Within r2SCAN molecular dynamics, one impact of a neutral 15 eV Ar atom on restructured bare β-Si₃N₄(0001) surface (normal incidence (polar angle 0°), impact parameter 0.1 Å to the highest atom (N), 0.10 Å to top N and 1.47 Å to Si 0.6 Å below the top, slab temperature 0 K) (remark: not checked against measurements; one trajectory, not a mean) is found to have a final number of broken substrate bonds of 0.00.